First-principles data

TiTa<sub>2</sub>NbB<sub>4</sub> (space group No. 25) was studied in r2SCAN, where its abs. cross section per particle volume (small sphere in water, 400–700 nm) equals 13 μm²/μm³ and its abs. cross section per particle volume (small sphere in water, 700–1350 nm) equals 4.7 μm²/μm³.

ZrZn<sub>2</sub>Ge (space group No. 123) was studied in r2SCAN, where its bulk elastic modulus equals 112 GPa.